beta-Ga2O3 in C2/m, Ni on Ga's site, octahedral Ga site, charge -1, 2 unpaired electrons, no free-carrier scattering, 1e20 defects/cm³ by PBEsol (partly with r2SCAN force constants) + T-matrix and Boltzmann transport (remark: the same calculation in r2SCAN missed its lab check on dopants that give free carriers; leaves out scattering by the defect's spin or reorientation) -> mean phonon-defect scattering rate from the mass change alone (1.5 THz) 0.012 ns⁻¹, mean phonon-defect scattering rate from the mass change alone (2 THz) 0.048 ns⁻¹, mean phonon-defect scattering rate from the mass change alone (3 THz) 0.22 ns⁻¹, mean phonon-defect scattering rate from the mass change alone (4 THz) 1.8 ns⁻¹, mean phonon-defect scattering rate from the mass change alone (6 THz) 2.1 ns⁻¹
wurtzite ZnO with Ca on 25% of the cation sites, (0001) film at -3% biaxial strain, one quasi-random Zn36Ca12O48 cell by DFT (PBEsol) (remark: the same calculation in HSE06 missed its lab check) -> calculated band gap (counting any defect levels) 1.40 eV
amorphous phase of In-Ga-Zn-O with 4:1:1 cation stoichiometry, O atom (neighbours In at 2.07 Å (which has 6 O), In at 2.16 Å (4 O), In at 2.28 Å (6 O), In at 2.51 Å (6 O); 3.25 Å from the defect) at an O vacancy (charge +1; the missing O was bonded to 2 In and 1 Ga; nearest metals In at 1.9 Å, In at 2.0 Å, Ga at 2.8 Å, In at 3.2 Å and In at 4.0 Å) by r2SCAN meta-GGA (remark: a learned potential made the glass; it may ionize in a larger cell; this form is never the stable one in HSE06) -> net s spin on the atom (in its PAW sphere) 0.004 electrons, net p spin on the atom (in its PAW sphere) 0.038 electrons
pristine surface of amorphous HfO₂, surface O atom (bonded to 2 Hf; 0.5 Å below the surface's top heavy atom; one of 2 alike) by r2SCAN on r2SCAN+rVV10 geometries (remark: one small patch, and a learned potential made the glass) -> Bader charge of O (ground state) -1.22 e, Bader charge of O (with the core hole, counting its charge) -0.73 e, range of the initial-state O 1s shifts over the like atoms (highest less lowest) 0.25 eV
interstitial Pb atom in porous organosilicate glass (SiCOH) with two methyls per three Si atoms, defect charge 0, energetically preferred site of each cell, arithmetic mean over cells by HSE06 on r2SCAN geometries (remark: not checked against measurements; the glass is a bond-switching model) -> solution energy (against a free Pb atom) -0.29 eV
magnesium and titanium co-doped GaN, rocksalt phase, at 16.7% and 16.7% of the cation sites, respectively, zero pressure, one Ga₃₂Mg₈Ti₈N₄₈ SQS by DFT (PBEsol) (remark: not checked against measurements) -> lattice constant a 4.242 Å
AlPd(201) slab in P2₁3, outer planes as cut: Al/Al/Al/Pd at depths of 0.0/0.4/0.7/0.9 Å by rev-vdW-DF2 (remark: not checked against measurements) -> work function 4.51 eV
amorphous Al2O3 on monolayer MoS2, O atom (bonded to 2 Al at 1.71 to 1.72 Å with an angle of 116°; 1.4 Å into the amorphous Al2O3 from the interface) in a stack by PBEsol ΔSCF on HSE06+D3(BJ) geometries (remark: atoms' shifts narrowly missed their lab check; one small model of the interface) -> core-level O 1s binding-energy shift (relative to the mean line inside the amorphous Al2O3) -0.79 eV, initial-state part of the O 1s shift (relative to the mean line inside the amorphous Al2O3) -0.56 eV, final-state (screening) part of the O 1s shift (relative to the mean line inside the amorphous Al2O3) -0.23 eV
reaction TaF₅(NH₃)(g) + e⁻ → TaF₄(NH₃)(g) + F⁻(g) by r2SCAN-D4//ωB97X-D3(BJ) (remark: not checked against measurements) -> thermochemical threshold energy at 0 K 3.14 eV
Bi adatom on free-standing 1L 1H-WSe₂ with a V_W + 3V_Se defect complex of adjacent sites, cut from the upper face by RPBE on r2SCAN+rVV10 geometries (remark: not checked against measurements; leaving the opening costs more) -> barrier to pass through the sheet from where it lands (from above) 1.23 eV, barrier to pass through the sheet from where it lands (from below) 1.23 eV
NiCl₂(10-14) slab, reaction Ni* + 2 Cl* + NH3(g) → Ni vacancy + NiCl(NH2)(g) + HCl(g) at a top Ni atom (originally bonded to 5 Cl), 1.44 nm² supercell by HSE06-D3(BJ)//r2SCAN+rVV10 (remark: r2SCAN+rVV10 missed its lab check on which materials etch) -> overall reaction energy per atom removed 4.29 eV
antipolar Pbca phase of Hf₀.₅Zr₀.₅O₂ with 6.25% Ti substitution on the cation sublattice, epitaxial constraint: polar phase (111), biaxial strain +3%, orientation of lowest energy for this phase, 1 SQS, Hf₁₅Zr₁₅Ti₂O₆₄ by HSE06 on r2SCAN+rVV10 geometries (remark: not checked against measurements) -> highest filled level relative to the polar Pca21 film's (aligned at the anions) 0.03 eV, lowest empty level relative to the polar Pca21 film's (aligned at the anions) -0.22 eV